Computed values

According to LDA, Nb4AsP3 (C2) (-3% equibiaxial strain in (001)) (remark: doubtful) has a D(E) averaged from about 0.2 eV below to about 0.2 eV above E_F of 0.095 states/eV per atom and an elastic strain energy of 46.12 meV atom⁻¹.